Q: What does r2SCAN+rVV10 give for a surface Cu atom (bonded to 9 Cu, and to O of the adsorbate; 0.1 Å above the adsorbate-free surface's top heavy atom; one of 2 alike) beside intact adsorbed NO2 on clean Cu(111) (at a coverage of 1.14/nm²)?
A: The minimum bond distance r$_{min}$(Cu–Cu) is 2.53 angstrom, the longest Cu–Cu bond length is 2.56 angstrom and the Cu–O bond length to the adsorbate is 1.99 angstrom.